First-principles data

| formula | symmetry | system | method | remark | calculated energy band gap [eV] |
|---|---|---|---|---|---|
| ordered Ga0.5Al0.5Bi | Pmm2, No. 25 | at the lattice parameters of GaAlSb2 | r²SCAN | - | 0.00 |
| Cr4SnS8 (chromium tin sulfide) | F-43m, No. 216 | parallel spins | HSEsol | - | 0.00 |
| MnTiSb2 (manganese titanium antimonide) | P-3m1, No. 164 | parallel spins | LDA | - | 0.00 |
| C2F6Se | P2_1/m, No. 11 | at the lattice parameters of C2F6S | HSE06+D3(BJ) | - | 1.98 |
| intermetallic MnFe6 | C2/m, No. 12 | - | HSE06 | not the ground state; doubtful: it relaxed to a cell whose proportions differ from the given one's by over 8% | 0.00 |
| MoSi2-type Cr2Al | - | under 6 GPa pressure | HLE17 | - | 0.00 |
| Sc4WMn5 | P4/mmm | - | r²SCAN | doubtful | 0.00 |
| ReSnTeS2Se | Cm, No. 8 | under biaxial strain of +1.5% in the (010) plane | HISS | - | 0.00 |
| RbMoO3Cl | P2_1/m, No. 11 | at the lattice parameters of RbUO3Cl | HSE12 | - | 2.68 |
| La5ScP6 | C2/m | - | HSE06 | - | 0.00 |
| CBr3F | Pnma, No. 62 | under 1.5 GPa pressure | GLLB-SC | - | 5.07 |
| InAlPAs | Pmm2, No. 25 | uniaxial strain ∥ [001]: +1.5% | GW (G0W0 from LDA) | - | 1.42 |
| GeI3 | R-3, No. 148 | at the lattice parameters of SiI3 | HSE06+D3 | - | 2.87 |
| intermetallic Y4RuNi3 | I4/mmm, No. 139 | - | mBEEF | - | 0.00 |
| HfTiZr4Si4 (hafnium titanium zirconium silicide) | P4/m, No. 83 | - | rev-vdW-DF2 | - | 0.00 |
| KCO2H | Cmcm, No. 63 | under biaxial strain of -1% in the (100) plane | AM05 | - | 4.40 |